Computed values

| crystal | space group | functional | remark | electron effective mass [m0] |
|---|---|---|---|---|
| Li2Cd2PSb | R3m | HSE06 hybrid DFT | - | 0.07 |
| CaZnPH | R-3m | r2SCAN meta-GGA | - | 0.43 |
| CsRbCdCa₂O₄ | Cm, monoclinic | r²SCAN+D4 | - | 0.38 |
| zinc scandium oxide (Zn₃Sc₂O₆) | R3m, rhombohedral | DFT (PBEsol) | - | 0.32 |
| Ga4SeS3Te2 | Cm | r2SCAN meta-GGA | doubtful | 0.42 |
| cesium lithium magnesium sulfide (CsLiMgS₂) | I-4m2, tetragonal | DFT (PBEsol) | - | 0.46 |
| In3Al5P6As2 | R3m | HSE06 hybrid DFT | - | 0.35 |
| La₂GeCN₄F₂ | C2/m, monoclinic | r2SCAN meta-GGA | - | 0.91 |
| MgLuCuP2 | P3m1 | HSE06 hybrid DFT | - | 0.39 |
| FeTeSe | Pmn2₁, orthorhombic | mTASK | - | 1.44 |
| Sr2BiSbO6 | R-3 | r²SCAN+D4 | - | 0.48 |
| Tl₂PdCl₃Br | Amm2, orthorhombic | TASK | - | 1.29 |
| PbMg₄SeTe₄ | I4/mmm, tetragonal | HSE06 hybrid DFT | - | 0.27 |
| Hf₂SnSSe₅ | P3m1, trigonal | rVV10 | - | 0.45 |
| magnesium tin sulfide (MgSnS₂) | P3m1, trigonal | r2SCAN meta-GGA | doubtful | 0.57 |
| Ag2GeS2Te | Imm2 | HSE06 hybrid DFT | - | 0.14 |